First-principles data

With DFT-r2SCAN, we obtain for stannite copper zinc germanium sulfide a lattice thermal conductivity κa at 300 K from r2SCAN BTE calculations of 9.61 W/m·K, a phonon thermal conductivity along b at 300 K from r²SCAN Boltzmann transport calculations of 9.61 W/m·K, a κL,c(300 K) from DFT (r2SCAN) + phonon BTE of 8.39 W/m·K, a phonon mean free path at 50% cumulative lattice thermal conductivity at 300 K (BTE, r2SCAN) of 168.4 nm, a direction-averaged phonon thermal conductivity of the isotopically pure crystal at 300 K from the Boltzmann transport equation with r2SCAN of 9.31 W/m·K and a τ_4ph⁻¹/τ_tot⁻¹ for heat-carrying modes (r2SCAN-BTE, T = 300 K) of 15.0 %.

Calculations on ZnAlAsSe [R3m, rhombohedral] with DFT-r2SCAN yield a lattice thermal conductivity κa at 300 K from r2SCAN BTE calculations of 19.31 W/m·K, a phonon thermal conductivity along b at 300 K from r²SCAN Boltzmann transport calculations of 19.31 W/m·K, a κL,c(300 K) from DFT (r2SCAN) + phonon BTE of 15.99 W/m·K, a phonon mean free path at 50% cumulative lattice thermal conductivity at 300 K (BTE, r2SCAN) of 96.7 nm, a direction-averaged phonon thermal conductivity of the isotopically pure crystal at 300 K from the Boltzmann transport equation with r2SCAN of 19.03 W/m·K and a τ_4ph⁻¹/τ_tot⁻¹ for heat-carrying modes (r2SCAN-BTE, T = 300 K) of 11.3 %.

With DFT-r2SCAN, we obtain for SrLaMnSbO6 [Pc, monoclinic] (remark: without scattering by spins) a lattice thermal conductivity κa at 300 K from r2SCAN BTE calculations of 3.42 W/m·K, a phonon thermal conductivity along b at 300 K from r²SCAN Boltzmann transport calculations of 2.87 W/m·K, a κL,c(300 K) from DFT (r2SCAN) + phonon BTE of 3.37 W/m·K, a direction-averaged phonon thermal conductivity of the isotopically pure crystal at 300 K from the Boltzmann transport equation with r2SCAN of 3.30 W/m·K and a κL along the highest-κ direction at 300 K (r2SCAN, BTE) of 3.71 W/m·K.

With r²SCAN+rVV10, we obtain for MgHgZn2Se4 [I-42m, tetragonal] a lattice thermal conductivity κa at 300 K from r2SCAN BTE calculations of 2.67 W/m·K, a phonon thermal conductivity along b at 300 K from r²SCAN Boltzmann transport calculations of 2.67 W/m·K, a κL,c(300 K) from DFT (r2SCAN) + phonon BTE of 2.05 W/m·K, a phonon mean free path at 50% cumulative lattice thermal conductivity at 300 K (BTE, r2SCAN) of 20.7 nm, a direction-averaged phonon thermal conductivity of the isotopically pure crystal at 300 K from the Boltzmann transport equation with r2SCAN of 2.51 W/m·K and a τ_4ph⁻¹/τ_tot⁻¹ for heat-carrying modes (r2SCAN-BTE, T = 300 K) of 24.1 %.

With DFT-r2SCAN, we obtain for CaMn2As2 [P-3m1, trigonal] (remark: without scattering by spins) a lattice thermal conductivity κa at 300 K from r2SCAN BTE calculations of 7.79 W/m·K, a phonon thermal conductivity along b at 300 K from r²SCAN Boltzmann transport calculations of 7.79 W/m·K, a κL,c(300 K) from DFT (r2SCAN) + phonon BTE of 5.41 W/m·K, a direction-averaged phonon thermal conductivity of the isotopically pure crystal at 300 K from the Boltzmann transport equation with r2SCAN of 7.03 W/m·K and a κL along the highest-κ direction at 300 K (r2SCAN, BTE) of 7.79 W/m·K.

With DFT-r2SCAN, we obtain for CuAlTeS [Cc, monoclinic] a lattice thermal conductivity κa at 300 K from r2SCAN BTE calculations of 6.66 W/m·K, a phonon thermal conductivity along b at 300 K from r²SCAN Boltzmann transport calculations of 6.11 W/m·K, a κL,c(300 K) from DFT (r2SCAN) + phonon BTE of 7.67 W/m·K, a phonon mean free path at 50% cumulative lattice thermal conductivity at 300 K (BTE, r2SCAN) of 198.6 nm, a direction-averaged phonon thermal conductivity of the isotopically pure crystal at 300 K from the Boltzmann transport equation with r2SCAN of 6.98 W/m·K and a τ_4ph⁻¹/τ_tot⁻¹ for heat-carrying modes (r2SCAN-BTE, T = 300 K) of 10.4 %.

Calculations on HfS2 (hafnium disulfide) [Pnma, orthorhombic] with DFT-r2SCAN yield a lattice thermal conductivity κa at 300 K from r2SCAN BTE calculations of 3.09 W/m·K, a phonon thermal conductivity along b at 300 K from r²SCAN Boltzmann transport calculations of 2.70 W/m·K, a κL,c(300 K) from DFT (r2SCAN) + phonon BTE of 1.83 W/m·K, a phonon mean free path at 50% cumulative lattice thermal conductivity at 300 K (BTE, r2SCAN) of 8.5 nm, a direction-averaged phonon thermal conductivity of the isotopically pure crystal at 300 K from the Boltzmann transport equation with r2SCAN of 2.55 W/m·K and a τ_4ph⁻¹/τ_tot⁻¹ for heat-carrying modes (r2SCAN-BTE, T = 300 K) of 16.0 %.

Calculations on ZnAlSbTe [R3m, rhombohedral] with r²SCAN+rVV10 yield a lattice thermal conductivity κa at 300 K from r2SCAN BTE calculations of 16.90 W/m·K, a phonon thermal conductivity along b at 300 K from r²SCAN Boltzmann transport calculations of 16.90 W/m·K, a κL,c(300 K) from DFT (r2SCAN) + phonon BTE of 15.23 W/m·K, a phonon mean free path at 50% cumulative lattice thermal conductivity at 300 K (BTE, r2SCAN) of 98.4 nm, a direction-averaged phonon thermal conductivity of the isotopically pure crystal at 300 K from the Boltzmann transport equation with r2SCAN of 16.92 W/m·K and a τ_4ph⁻¹/τ_tot⁻¹ for heat-carrying modes (r2SCAN-BTE, T = 300 K) of 16.0 %.

With DFT-r2SCAN, we obtain for Ac2MnO5 [Pnma, orthorhombic] (remark: without scattering by spins) a lattice thermal conductivity κa at 300 K from r2SCAN BTE calculations of 1.64 W/m·K, a phonon thermal conductivity along b at 300 K from r²SCAN Boltzmann transport calculations of 2.42 W/m·K, a κL,c(300 K) from DFT (r2SCAN) + phonon BTE of 1.22 W/m·K, a direction-averaged phonon thermal conductivity of the isotopically pure crystal at 300 K from the Boltzmann transport equation with r2SCAN of 1.77 W/m·K and a κL along the highest-κ direction at 300 K (r2SCAN, BTE) of 2.42 W/m·K.

Calculations on SnGe4Te4Se [R3m, rhombohedral] with r²SCAN+rVV10 yield a lattice thermal conductivity κa at 300 K from r2SCAN BTE calculations of 2.95 W/m·K, a phonon thermal conductivity along b at 300 K from r²SCAN Boltzmann transport calculations of 2.95 W/m·K, a κL,c(300 K) from DFT (r2SCAN) + phonon BTE of 1.51 W/m·K, a phonon mean free path at 50% cumulative lattice thermal conductivity at 300 K (BTE, r2SCAN) of 10.5 nm, a direction-averaged phonon thermal conductivity of the isotopically pure crystal at 300 K from the Boltzmann transport equation with r2SCAN of 2.52 W/m·K and a τ_4ph⁻¹/τ_tot⁻¹ for heat-carrying modes (r2SCAN-BTE, T = 300 K) of 13.8 %.

With r²SCAN+rVV10, we obtain for Zn2TeS [R3m, rhombohedral] a lattice thermal conductivity κa at 300 K from r2SCAN BTE calculations of 10.72 W/m·K, a phonon thermal conductivity along b at 300 K from r²SCAN Boltzmann transport calculations of 10.72 W/m·K, a κL,c(300 K) from DFT (r2SCAN) + phonon BTE of 9.47 W/m·K, a phonon mean free path at 50% cumulative lattice thermal conductivity at 300 K (BTE, r2SCAN) of 98.7 nm, a direction-averaged phonon thermal conductivity of the isotopically pure crystal at 300 K from the Boltzmann transport equation with r2SCAN of 10.74 W/m·K and a τ_4ph⁻¹/τ_tot⁻¹ for heat-carrying modes (r2SCAN-BTE, T = 300 K) of 16.4 %.

Calculations on BaGe2P2 [P42mc] with DFT-r2SCAN yield a lattice thermal conductivity κa at 300 K from r2SCAN BTE calculations of 2.26 W/m·K, a phonon thermal conductivity along b at 300 K from r²SCAN Boltzmann transport calculations of 2.26 W/m·K, a κL,c(300 K) from DFT (r2SCAN) + phonon BTE of 2.28 W/m·K, a phonon mean free path at 50% cumulative lattice thermal conductivity at 300 K (BTE, r2SCAN) of 69.4 nm, a direction-averaged phonon thermal conductivity of the isotopically pure crystal at 300 K from the Boltzmann transport equation with r2SCAN of 2.28 W/m·K and a τ_4ph⁻¹/τ_tot⁻¹ for heat-carrying modes (r2SCAN-BTE, T = 300 K) of 6.7 %.

With DFT-r2SCAN, we obtain for InGaAl2O6 [C2/c] a lattice thermal conductivity κa at 300 K from r2SCAN BTE calculations of 5.82 W/m·K, a phonon thermal conductivity along b at 300 K from r²SCAN Boltzmann transport calculations of 5.42 W/m·K, a κL,c(300 K) from DFT (r2SCAN) + phonon BTE of 7.47 W/m·K, a phonon mean free path at 50% cumulative lattice thermal conductivity at 300 K (BTE, r2SCAN) of 48.5 nm, a direction-averaged phonon thermal conductivity of the isotopically pure crystal at 300 K from the Boltzmann transport equation with r2SCAN of 6.33 W/m·K and a τ_4ph⁻¹/τ_tot⁻¹ for heat-carrying modes (r2SCAN-BTE, T = 300 K) of 5.7 %.

With DFT-r2SCAN, we obtain for Cd4OS3 [Pmn21, orthorhombic] a lattice thermal conductivity κa at 300 K from r2SCAN BTE calculations of 5.25 W/m·K, a phonon thermal conductivity along b at 300 K from r²SCAN Boltzmann transport calculations of 4.81 W/m·K, a κL,c(300 K) from DFT (r2SCAN) + phonon BTE of 5.90 W/m·K, a phonon mean free path at 50% cumulative lattice thermal conductivity at 300 K (BTE, r2SCAN) of 75.1 nm, a direction-averaged phonon thermal conductivity of the isotopically pure crystal at 300 K from the Boltzmann transport equation with r2SCAN of 5.45 W/m·K and a τ_4ph⁻¹/τ_tot⁻¹ for heat-carrying modes (r2SCAN-BTE, T = 300 K) of 20.6 %.

With DFT-r2SCAN, we obtain for orthorhombic calcium bismuth tantalate a lattice thermal conductivity κa at 300 K from r2SCAN BTE calculations of 0.88 W/m·K, a phonon thermal conductivity along b at 300 K from r²SCAN Boltzmann transport calculations of 1.84 W/m·K, a κL,c(300 K) from DFT (r2SCAN) + phonon BTE of 1.82 W/m·K, a phonon mean free path at 50% cumulative lattice thermal conductivity at 300 K (BTE, r2SCAN) of 1.7 nm, a direction-averaged phonon thermal conductivity of the isotopically pure crystal at 300 K from the Boltzmann transport equation with r2SCAN of 1.52 W/m·K and a τ_4ph⁻¹/τ_tot⁻¹ for heat-carrying modes (r2SCAN-BTE, T = 300 K) of 17.0 %.

With DFT-r2SCAN, we obtain for zinc rhodium oxide spinel a lattice thermal conductivity κa at 300 K from r2SCAN BTE calculations of 52.54 W/m·K, a phonon thermal conductivity along b at 300 K from r²SCAN Boltzmann transport calculations of 52.54 W/m·K, a κL,c(300 K) from DFT (r2SCAN) + phonon BTE of 52.54 W/m·K, a phonon mean free path at 50% cumulative lattice thermal conductivity at 300 K (BTE, r2SCAN) of 183.4 nm, a direction-averaged phonon thermal conductivity of the isotopically pure crystal at 300 K from the Boltzmann transport equation with r2SCAN of 54.74 W/m·K and a τ_4ph⁻¹/τ_tot⁻¹ for heat-carrying modes (r2SCAN-BTE, T = 300 K) of 6.4 %.